Crystal & Space group & Theory & Result \\
\hline
monoclinic Li$_2$Tl$_2$PuSe$_4$ & C2/m & r2SCAN+rVV10 & closest Li–Se contact distance 2.52 angstrom; closest Pu–Se contact distance 2.84 angstrom; closest Tl–Se contact distance 3.31 angstrom \\
orthorhombic SrNiPu$_2$N$_4$ & Cmcm & r²SCAN & closest Ni–N contact distance 1.91 angstrom; closest Pu–N contact distance 2.26 angstrom; closest Sr–N contact distance 2.68 angstrom \\
monoclinic Ti$_4$Rh$_3$Pd$_2$ & C2/m & r²SCAN & closest Ti–Rh contact distance 2.45 angstrom; closest Ti–Pd contact distance 2.64 angstrom \\
monoclinic HgMnBr$_3$ & C2/m & r2SCAN+U+rVV10 & closest Hg–Br contact distance 2.58 angstrom; first-neighbor distance r(Hg–Hg) 2.58 angstrom; closest Mn–Br contact distance 2.63 angstrom \\
monoclinic Hf$_5$Zr$_2$N$_2$ & C2/m & r²SCAN & closest Hf–N contact distance 2.22 angstrom; closest Zr–N contact distance 2.31 angstrom \\
Cs3CrCl7 & P21/c & r2SCAN+U+rVV10 & closest Cr–Cl contact distance 2.29 angstrom; closest Cs–Cl contact distance 3.46 angstrom \\
orthorhombic Pd$_3$Bi & Pmma & r²SCAN & closest Pd–Bi contact distance 2.85 angstrom; first-neighbor distance r(Pd–Pd) 2.85 angstrom \\
cubic Y$_{12}$Co$_6$Sb & Im$\bar{3}$ & r²SCAN & first-neighbor distance r(Co–Co) 2.16 angstrom; closest Y–Co contact distance 2.69 angstrom; closest Y–Sb contact distance 3.51 angstrom \\
tetragonal CrOF$_3$ (chromium oxide trifluoride) & P4$_1$ & r2SCAN+U & closest Cr–O contact distance 1.52 angstrom; closest Cr–F contact distance 1.74 angstrom \\
monoclinic Cu$_3$(SeO$_3$)$_2$Br$_2$ & C2/m & r2SCAN+rVV10 & closest Se–O contact distance 1.67 angstrom; closest Cu–O contact distance 1.91 angstrom; closest Cu–Br contact distance 2.37 angstrom \\
triclinic C$_{13}$H$_{14}$BrCuN$_3$O$_6$ & P$\bar{1}$ & r2SCAN+rVV10 & closest Cu–O contact distance 1.90 angstrom; closest C–Br contact distance 1.90 angstrom \\
trigonal NaBaVF$_6$ & P312 & r2SCAN+U & closest V–F contact distance 1.95 angstrom; closest Na–F contact distance 2.26 angstrom; closest Ba–F contact distance 2.61 angstrom \\
RbK2PuBr6 & P21/c & r2SCAN+rVV10 & closest Pu–Br contact distance 2.85 angstrom; closest K–Br contact distance 3.25 angstrom; closest Rb–Br contact distance 3.29 angstrom \\
hexagonal BaRh$_6$Si$_4$ & P$\bar{6}$m2 & r²SCAN & closest Rh–Si contact distance 2.46 angstrom; closest Ba–Rh contact distance 3.14 angstrom \\
rhombohedral Li$_2$SrMgCl$_6$ & R3 & r²SCAN & closest Li–Cl contact distance 2.44 angstrom; closest Mg–Cl contact distance 2.52 angstrom; closest Sr–Cl contact distance 2.84 angstrom \\
rhombohedral Zn$_3$Al$_2$ & R$\bar{3}$m & r²SCAN & first-neighbor distance r(Zn–Zn) 2.65 angstrom; closest Zn–Al contact distance 2.71 angstrom \\
MgSbO2Cl & P21/m & r2SCAN+rVV10 & closest Sb–O contact distance 2.00 angstrom; closest Mg–O contact distance 2.07 angstrom; closest Mg–Cl contact distance 2.42 angstrom \\
rhombohedral Ni$_3$Fe$_2$V(PO$_4$)$_6$ & R3 & r2SCAN+U & closest P–O contact distance 1.48 angstrom; closest V–O contact distance 1.77 angstrom; closest Ni–O contact distance 1.93 angstrom; closest Fe–O contact distance 2.03 angstrom \\
rhombohedral YFe$_2$Ni & R$\bar{3}$m & r²SCAN & closest Fe–Ni contact distance 2.47 angstrom; closest Y–Ni contact distance 2.92 angstrom; closest Y–Fe contact distance 2.95 angstrom \\
LaMg6Cu6 & Immm & r²SCAN & first-neighbor distance r(Cu–Cu) 2.58 angstrom; closest Mg–Cu contact distance 2.69 angstrom; closest La–Mg contact distance 3.14 angstrom \\
orthorhombic BaZnSb$_2$ & Pnma & r2SCAN+rVV10 & closest Zn–Sb contact distance 2.74 angstrom; first-neighbor distance r(Sb–Sb) 2.93 angstrom; closest Ba–Sb contact distance 3.53 angstrom \\
trigonal TlPbInCl$_6$ & P312 & r2SCAN+rVV10 & closest In–Cl contact distance 2.53 angstrom; closest Pb–Cl contact distance 2.89 angstrom; closest Tl–Cl contact distance 3.16 angstrom \\
Zr2Zn2Ga & P4/mbm & r²SCAN & first-neighbor distance r(Zn–Zn) 2.43 angstrom; closest Zn–Ga contact distance 2.56 angstrom; closest Zr–Zn contact distance 2.79 angstrom \\
tetragonal Y$_2$Pd$_3$Ga$_4$Al & P$\bar{4}$m2 & r²SCAN & closest Pd–Ga contact distance 2.44 angstrom; closest Ga–Al contact distance 2.57 angstrom; closest Y–Ga contact distance 3.15 angstrom \\